First-principles data

- monoclinic PdNiGe2 (P21/m), at 12 GPa: BEEF-vdW density of states within about 0.2 eV of the Fermi level 0.321 states/eV per atom
- monoclinic Fe2Pt2PdMn2Ni (C2/m): HSE06 (remark: doubtful: it relaxed to a cell whose proportions differ from the given one's by over 8%) density of states within about 0.2 eV of the Fermi level 0.209 states/eV per atom, spin polarisation near the Fermi level 12.71 %, shear modulus (Hill average) 43.08 GPa, Young's modulus (Hill average) 117.8 GPa, largest spin moment on one atom 4.301 μB, Poisson's ratio (Hill average) 0.367
- Ba4Pt2AuZn (P-6m2): LDA density of states within about 0.2 eV of the Fermi level 0.741 states/eV per atom
- orthorhombic TiNb5Ga2C2 (Amm2): r²SCAN density of states within about 0.2 eV of the Fermi level 0.447 states/eV per atom, shear modulus (Hill average) 104.1 GPa, Young's modulus (Hill average) 265.8 GPa, Poisson's ratio (Hill average) 0.277, longitudinal speed of sound in a polycrystal 6.657 km/s, transverse speed of sound in a polycrystal 3.696 km/s
- hexagonal Nb4RuAlC2 (P-6m2): r²SCAN density of states within about 0.2 eV of the Fermi level 0.453 states/eV per atom
- orthorhombic Zr3Se (Cmcm): HISS density of states within about 0.2 eV of the Fermi level 0.340 states/eV per atom
- cubic Mo3As (Pm-3n): PBEsol (remark: doubtful) density of states within about 0.2 eV of the Fermi level 0.565 states/eV per atom
- hexagonal Ti3Cu2In3 (P-62m): PBEsol density of states within about 0.2 eV of the Fermi level 0.909 states/eV per atom, spin polarisation near the Fermi level -8.42 %, largest spin moment on one atom 0.059 μB
- tetragonal LaIrAl6 (P4/mmm): r²SCAN density of states within about 0.2 eV of the Fermi level 0.329 states/eV per atom
- trigonal SrCu2GeSb2 (P-3m1): WC density of states within about 0.2 eV of the Fermi level 0.130 states/eV per atom
- monoclinic MoVS3Se (Pm), same cell size and shape as HfVS3Se: HSE06 density of states within about 0.2 eV of the Fermi level 0.317 states/eV per atom
- MnPd2PtNi4 (P4/mmm): AM05+SOC density of states within about 0.2 eV of the Fermi level 1.471 states/eV per atom, largest spin moment on one atom 3.448 μB, largest orbital moment on one atom, in size 0.092 μB